1. SnPb4CGe4 (R3m): PBEsol DOS near E<sub>F</sub> (about ±0.2 eV) 0.210 states/eV per atom
2. cubic MgTi<sub>2</sub>O<sub>4</sub>, external pressure of 5 GPa: r²SCAN atomic volume 10.6 A^3/atom
3. Ba<sub>3</sub>Y<sub>2</sub>S<sub>6</sub> (I4/mmm, no. 139): PBE ΔE<sub>f</sub> -2.12 eV per atom
4. Ti3NbSi2Ge2 (Pmmm), at 4 GPa: PBEsol atomic volume 14.8 A^3/atom
5. Ba2CoS2Br2 (I4/mmm), spins ferromagnetic: revPBE atomic volume 29.1 A^3/atom
6. WNbS<sub>2</sub>Te<sub>2</sub> (P3m1, no. 156): PBE+D3(BJ) total DOS at the Fermi energy 0.808 states/eV per atom
7. NiAs-type titanium monotelluride: PBE lattice parameter a 3.672 Å, c-axis length 7.275 Å, ρ<sub>calc</sub> 6.858 g cm⁻³, nearest-neighbor distance averaged over all atoms 2.794 Å, d<sub>min</sub>(Ti–any atom) 2.794 Å [measured: a = 3.834, c = 6.39 Å (NiAs type, 298 K)]
8. Mg3Cd3Zn2S8 (C2/m): HSE06@PBE calculated minimum direct band gap 1.974 eV
9. BiGaSe<sub>2</sub>Te (P3m1, no. 156), external pressure of 1.5 GPa: rev-vdW-DF2 atomic volume 26.1 A^3/atom
10. W3TiS3Se5 (P3m1): LDA DOS near E<sub>F</sub> (about ±0.4 eV) 0.183 states/eV per atom
11. Ga<sub>3</sub>AlP<sub>4</sub> (Amm2, no. 38), (001) in-plane biaxial strain of +1%: PBE (remark: doubtful) conduction-band effective mass 0.22 m0
12. TaSnSe<sub>4</sub>, ultrathin sheet, -1% in-plane biaxial strain: AM05 DOS near E<sub>F</sub> (about ±0.2 eV) 0.428 states/eV per atom, E<sub>strain</sub> 1.536 meV atom⁻¹, average in-plane stress (tensile positive) -0.756 N/m